DFT results

[rev-vdW-DF2] cyclic CCHCHCHCHCH adsorbed on the Si-terminated (10-11) surface of hexagonal MoSi2: total net Bader charge summed over the adsorbate atoms = -0.66 e, ΔWF on adsorption, 1.07 nm² per adsorbate = -0.62 eV, wavenumber of the stiffest harmonic adsorbate mode = 3100 cm⁻¹
[CCSD(T)//ωB97X-D3(BJ)] Mg(O2CH) + rearranged O2CH⁺ + 2e⁻ channel in the electron ionization of gas-phase Mg(O2CH)2 (remark: not checked against measurements): thermochemical onset at 0 K = 13.23 eV
[r2SCAN+rVV10] α-cristobalite SiO2(101) terminated by 4.9 non-geminal single silanol groups per nm², reaction O-H* + Cu(acac)2 → O-Cu(acac)* + Hacac (first ligand exchange), in-plane supercell area 1.63 nm²: qB(reacting H, TS) = 0.66 e, qB(reacting Cu, TS) = 1.27 e
[HSE06 (partly with r2SCAN force constants) + T-matrix and Boltzmann transport] cubic BN, substitutional As impurity at the N site, +2 charge state, excluding phonon scattering by free carriers (remark: the same calculation in r2SCAN missed its lab check on dopants that give free carriers; the defect's scattering is probably a little low; rough, as its electronic state depends on the k-points; the force constants are rough): lattice thermal conductivity at 300 K for a defect concentration of 1 × 10¹⁷ cm⁻³ = 898 W m⁻¹ K⁻¹, lattice component of the thermal conductivity at 300 K with 1 × 10¹⁸ defects per cm³ = 848 W m⁻¹ K⁻¹, κ_lat(300 K) at a defect concentration of 1×10¹⁹ cm⁻³ = 630 W m⁻¹ K⁻¹, phononic thermal conductivity at 300 K with 1 × 10²⁰ defects per cubic centimeter = 268 W m⁻¹ K⁻¹
[DFT-r2SCAN] monoclinic Ga2O3, O vacancy complexed with a substitutional S impurity at the O site, charge +2, on the O site with 4 Ga at 1.87 to 2.07 Å and the O site with 3 Ga at 1.84 to 1.94 Å, atom: O with 4 Ga at 1.88 to 2.06 Å, 4.6 Å from the defect: ground-state partial charge on oxygen from Bader analysis = -1.30 e, O Bader charge variation ΔQ with respect to the perfect lattice = 0.00 e
[HSE06 on r2SCAN geometries] amorphous InGaZnO4 of low density (4.75 g/cm³), O atom (bonded to 1 In, 1 Ga and 1 Zn; 3.21 Å from the defect) at interstitial H (charge -1; as a hydroxyl; nearest metals Zn at 2.6 Å, In at 2.7 Å, Ga at 2.7 Å, Zn at 2.8 Å and Ga at 2.9 Å) (remark: such values missed their lab check; a learned potential made the glass; metals trap two of the electrons, and in HSE06 such forms are almost never as stable as charge +1; includes a lasting rearrangement of the glass): C_Q(¹⁷O) = -3.59 MHz
[r2SCAN-D4/SMD//B3LYP-D4] aqueous cleavage of the Si-N bond of Si(SiH3)(NH2)2-NHSiH3 (a cluster model of silicon-rich nitride) by HF with H3O⁺, associative mechanism, not the lowest pathway located, 3 additional explicit waters, preformed etchant complex at 1 mol/L (remark: this method missed its lab check; ωB97M-V's Si-N barriers are far below those from measured etch rates): overall free-energy barrier ΔG‡ (25 °C, largest climb from the reactants or any earlier minimum) = 37.5 kJ mol⁻¹
[PBEsol ΔSCF on r2SCAN+rVV10 geometries] clean Si-Co-Si trilayer-terminated CoSi2(111), C atom (in CO; bonded to O, and to Co of the surface) of reacted Co(CO)3(NO) (split into C2CoNO3 (on Co and Si) and CO (on Co)), adsorbed at a surface density of 0.91 × 10¹⁴ per cm² (remark: its lab check passed, but had no case like this; other products may be lower): C 1s core-level binding energy relative to EF (calibrated against one experimental peak) = 286.05 eV
[DFT-HSE06] ZrHfO4 (Pc), substitutional Ti impurity at the Hf site, polar orthorhombic phase, Hf and Zr in alternate (001) planes, charge -2, spin 1, about C1 symmetry, nucleus: Hf with 7 O at 2.06 to 2.23 Å, 3.46 Å from the atom with the most spin (remark: hardly checked against measurements for such a metal; the isotropic part lacks core polarization): isotropic hyperfine coupling constant of ¹⁷⁷Hf = 3.96 MHz, dipolar ¹⁷⁷Hf hyperfine coupling constant T (A∥ = a_iso + 2T) = -0.15 MHz
[PBEsol on rescaled r2SCAN geometries] an extra Cl atom in amorphous TaN, in one cell, at the most stable site, with nearby atoms Ta 2.48, Ta 2.49, Ta 2.50, N 2.71, N 2.79, N 2.81, Ta 3.02 Å away, without zero-point energy (remark: not checked against measurements; a most stable site has a host atom moved to another place, and a lower one may have been missed; a learned potential made the glass): solution energy Es per dissolved atom at the energetically preferred site, from Cl2 gas = -1.16 eV
[r2SCAN + harmonic transition-state theory] O-vacancy defect near the interface of an amorphous HfO2 film on amorphous InGa3Zn2O8, 0.7 Å into the amorphous InGa3Zn2O8 from interface 1, total charge +1, reaction: H in the O vacancy → the vacancy + H on a nearby anion (remark: one path at one site in one model; only H's modes are counted; no tunnelling; not checked against measurements): H/D KIE for the forward step at 125 °C = 2.2, H/D KIE for the forward step at 400 °C = 1.7, factor by which the reverse reaction is faster with hydrogen than with deuterium at 125 °C = 5.2, factor by which the reverse reaction is faster with hydrogen than with deuterium at 400 °C = 2.8
[ωB97M-V//ωB97X-D3(BJ)] gaseous CHF2CHF2, name: 1,1,2,2-tetrafluoroethane: first adiabatic ionization energy = 11.41 eV
[ωB97X-D3(BJ)] gaseous Ru(allyl)Cl(CO)3⁺, doublet, cation of: (allyl)tricarbonylchlororuthenium: Hirshfeld spin population on the allyl ligand = 0.12, Hirshfeld spin population ρ_spin(Cl) = 0.27, lowest spin population on any one carbonyl ligand from Hirshfeld analysis = 0.00, highest CO ligand spin population (Hirshfeld) = 0.06
[r2SCAN+rVV10 + harmonic transition-state theory on rescaled rev-vdW-DF2 geometries and vibrations] migration of the O atom deeper into Al3Ti at its Al-terminated (110) surface, O coverage 10.0 nm⁻² (7 per cell), least strongly bound atom, lowest-energy adsorption site → lowest-energy subsurface site (depth ≤ 2.15 Å), others stay on the surface (remark: not checked against measurements; the layer reconstructs the surface, and other reconstructions may be lower; metastable, as a structure with one of the layer's atoms under the surface lies lower; rough, as the saddle is mainly a motion of other atoms): lg(k/s⁻¹) at 200 °C = 4.9, lg(k/s⁻¹) at 300 °C = 6.3, lg(k/s⁻¹) at 400 °C = 7.3
[HSE06 (partly with r2SCAN force constants) + T-matrix and Boltzmann transport] monoclinic HfO2 (P21/c), substitutional As impurity at the Hf site, charge state -1, free-carrier scattering neglected, defect concentration 1 × 10²⁰ cm⁻³ (remark: the same calculation in r2SCAN missed its lab check on dopants that give free carriers; the host's anharmonic force constants fit less well than usual): average defect scattering rate of 1.5 THz phonons from mass contrast alone = 0.36 ns⁻¹, average defect scattering rate of 2 THz phonons from mass contrast alone = 1.2 ns⁻¹, average defect scattering rate of 3 THz phonons from mass contrast alone = 7.9 ns⁻¹, average defect scattering rate of 4 THz phonons from mass contrast alone = 29 ns⁻¹, average defect scattering rate of 6 THz phonons from mass contrast alone = 43 ns⁻¹, average defect scattering rate of 8 THz phonons from mass contrast alone = 43 ns⁻¹
[optB88-vdW//rev-vdW-DF2] reaction Ru(cyclo[C(CHCH3)CHCHCHCH])(EtCp)* → Ru(EtCp)* + cyclo[C(CHCH3)CHCHCHCH]* on Ru/Si-terminated CsCl-type RuSi(110) (remark: the same calculation in rev-vdW-DF2 missed its lab check): activation energy (Ea) relative to the adsorbed reactant state = 0.15 eV